First-principles data

We ran r2SCAN meta-GGA on rhombohedral Zn2HfSnO6 in #146 (+1.5% shear strain between [0001] and [11-20]) and found that its electron band mass is 0.30 m₀.
We ran DFT-LDA on trigonal Al4TeSeS2 in #156 (+1% uniaxial strain along [11-20]) and found that its calculated min. direct gap is 0.892 eV.
When monoclinic PtNi3Si4 in #6 is calculated with GGA-PBE, the cell volume per atom is 13.0 Å^3/atom.
When rhombohedral MoSTe in #160 is calculated with SevenNet-0+D3(BJ) (machine-learned potential) (remark: without LO-TO splitting), the maximum zone-center phonon frequency (no LO-TO splitting) is 359 1/cm.
We ran GGA-PBE on trigonal CdSc2Si2O8 in #165 and found that its cell volume per atom is 14.6 Å^3/atom.
When hexagonal InB5N6 in #187 is calculated with DFT-LDA (remark: doubtful), the density of states N(E) averaged over approximately E_F ± 0.4 eV is 0.069 states/eV per atom.
When cubic PrYAl4 in #216 (-2% biaxial strain in the (001) plane) is calculated with GGA-PBE, the cell volume per atom is 20.3 Å^3/atom.
We ran GGA-PBEsol on a sheet of ZrPtSe3Te and found that its density of states N(E) averaged over approximately E_F ± 0.2 eV is 0.254 states/eV per atom.
When rhombohedral CdGeS3 in #160 is calculated with r2SCAN meta-GGA, the calculated band-gap energy is 0.00 eV.
We ran PW91 on orthorhombic Li4AgCl5 in #71 and found that its ΔE_f is -1.79 eV per atom.
We ran SevenNet-l3i5 (machine-learned potential) on tetragonal CsGaF4 in #119 (remark: without LO-TO splitting) and found that its maximum zone-center phonon frequency (no LO-TO splitting) is 577 1/cm.
When β-Ge3N4 in P63/m (+3% biaxial strain in the (0001) plane) is calculated with GGA-PBE, the lattice strain perpendicular to the (0001) planes is -1.104 %.
We ran DFT-LDA on hexagonal boron nitride (-2% uniaxial strain along [11-20]) (remark: doubtful) and found that its hole conductivity effective mass (directional harmonic mean) is 0.918 m₀.
We ran GFN1-xTB (tight binding) on cubic Ga8P7As in #216 (+1.5% biaxial strain in the (111) plane) and found that its cell volume per atom is 23.2 Å^3/atom.
We ran GGA-PBEsol on rhombohedral LuAlO3 (LuAP) in #160 (remark: doubtful: it includes the strain energy of another functional's geometry) and found that its ΔE_f is -3.24 eV per atom.
We ran GGA-PBEsol on orthorhombic Hg2TeS in #69 (at 4 GPa) and found that its density of states N(E) averaged over approximately E_F ± 0.2 eV is 0.462 states/eV per atom.